{"compound": "monoclinic Fe2PdNi6", "space_group": "C2/m", "method": "PBEsol+DMFT", "calculated band-gap energy [eV]": 0.00}
{"compound": "cubic Cr6GaP", "space_group": "Pm-3", "method": "HSE06", "VRH Poisson's ratio": 0.261, "vL (polycrystal) [km/s]": 7.940, "polycrystalline shear wave velocity [km/s]": 4.515, "θD from elastic constants [K]": 670.1}
{"compound": "monoclinic Zr2Ta2NbFe", "space_group": "C2/m", "method": "PBEsol", "formation energy from the elements [eV/atom]": -0.10}
{"compound": "orthorhombic Au4SnGeSb2", "space_group": "Imma", "system": "Imma atomic arrangement with 46% mixed pairs", "method": "HSE06", "remark": "doubtful: it includes the strain energy of another functional's geometry", "formation energy from the elements [eV/atom]": 0.06}
{"compound": "TaWMo3", "space_group": "Cm", "method": "PBEsol", "volume [Å3/atom]": 15.8}
{"compound": "trigonal Ba2PbTe3", "space_group": "P-3m1", "method": "mBEEF", "me* [m_e]": 0.33}
{"compound": "rock-salt NaCl", "system": "+1.5% isotropic strain within the (110) plane", "method": "PBEsol", "hole effective mass mh* harmonically averaged over directions [m_e]": 1.362, "elastic strain energy [meV per atom]": 1.476, "average in-plane normal stress (+ tensile, − compressive) [GPa]": 0.706}
{"compound": "monoclinic YScNb3C4", "space_group": "Cm", "system": "-1.2% isotropic strain within the (001) plane", "method": "r2SCAN", "electronic DOS in a window of about ±0.2 eV centered on the Fermi energy [states/eV per atom]": 0.305, "elastic strain energy [meV per atom]": 5.573, "average in-plane normal stress (+ tensile, − compressive) [GPa]": -5.579}
{"compound": "Tl4MnSnF12", "space_group": "R-3m", "method": "PBEsol", "formation energy from the elements [eV/atom]": -2.19}
{"compound": "C15 LaAl2", "method": "PBEsol", "electronic DOS in a window of about ±0.2 eV centered on the Fermi energy [states/eV per atom]": 0.642}
{"compound": "orthorhombic Mn3Co2Ni7", "space_group": "Pmmm", "system": "pressure: 12 GPa", "method": "r2SCAN", "electronic DOS in a window of about ±0.4 eV centered on the Fermi energy [states/eV per atom]": 0.750, "spin polarization P close to the Fermi level [%]": -21.82, "maximum spin magnetic moment on a single atom [Bohr magnetons]": 3.371}
{"compound": "antifluorite Mg2Ge", "space_group": "Fm-3m", "method": "mTASK", "calculated Eg (direct) [eV]": 2.866, "observed": "smallest direct gap = 1.64 eV (antifluorite, E0 transition at k = 0, tentative assignment, electroreflectance)"}
{"compound": "hexagonal LaCuAl", "space_group": "P-6m2", "method": "PBEsol", "electronic DOS in a window of about ±0.2 eV centered on the Fermi energy [states/eV per atom]": 1.042, "average Fermi velocity [10⁵ m/s]": 2.885}
{"compound": "tetragonal K2LiScBr6", "space_group": "I4/m", "system": "-0.75% isotropic strain within the (001) plane", "method": "HSE06", "cell parameter a [Å]": 7.345, "cell length c [Å]": 11.11, "ρ [g/cm3]": 3.378, "average distance from each atom to its closest neighbor [Å]": 2.806, "d_min(Br–first shell) [Å]": 2.644, "maximum distance from Br to its first-shell neighbors [Å]": 2.893}
{"compound": "hexagonal KHgNO3Cl2", "space_group": "P6_3/mmc", "method": "r2SCAN", "me* [m_e]": 1.23}
{"compound": "hexagonal Mn3ZnGe2", "space_group": "P6/mmm", "method": "PBEsol", "remark": "doubtful", "magnetic moment [μ_B/atom]": 0.80}
{"compound": "hexagonal Cr2Cu3Ge", "space_group": "P6_3/mmc", "method": "OFR2", "remark": "not the ground state", "formation energy from the elements [eV/atom]": 0.19}
{"compound": "Nb2SiSTe", "space_group": "P3m1", "method": "HSE06+D3(BJ)", "calculated band-gap energy [eV]": 0.00}
{"compound": "C8H12N4", "space_group": "P-1", "method": "r2SCAN+D3(BJ)", "ρ [g/cm3]": 1.223, "average distance from each atom to its closest neighbor [Å]": 1.143, "d_min(C–first shell) [Å]": 1.088, "maximum distance from C to its first-shell neighbors [Å]": 1.531}
{"compound": "alpha-Bi2O3", "space_group": "P2_1/c", "system": "-1% uniaxial strain parallel to [100]", "method": "PBEsol", "calculated Eg (direct) [eV]": 2.340, "observed": "unstrained Bi2O3 (β, tetragonal, P-421c): band gap = 2.58 eV"}
{"compound": "Li2CaPbCl6", "space_group": "R3", "system": "+1.5% uniaxial strain along [0001]", "method": "PBEsol", "elastic strain energy [meV per atom]": 0.302, "axial stress under uniaxial loading (tensile positive) [GPa]": 0.363}
{"compound": "orthorhombic Ru4NiCu3Al8", "space_group": "Amm2", "system": "+0.5% isotropic strain within the (010) plane", "method": "PET-OMat-S (machine-learned potential)", "volume [Å3/atom]": 13.4}
{"compound": "Sr2BO3Br", "space_group": "P321", "method": "WC", "calculated Eg (direct) [eV]": 2.712}
{"compound": "orthorhombic MoCoNi2Si5", "space_group": "Imm2", "method": "r2SCAN", "electronic DOS in a window of about ±0.2 eV centered on the Fermi energy [states/eV per atom]": 0.497}